Computed values

Within DD-PBE0, self-trapped holes (a peroxide at charge +2) in amorphous InGaZnO4 of low density (5.53 g/cm³) (on atoms within a few Å of an O site at the top of the valence band, originally bonded to Ga at 1.95 Å, Zn at 1.97 Å, Zn at 2.04 Å, Zn at 2.08 Å) (remark: a learned potential made the glass; not checked against measurements, and a related check on crystals missed; one site in one model) is found to have an Ec − ε(2+/0) of 2.02 eV and an ε(2+/0) − Ev of 1.47 eV.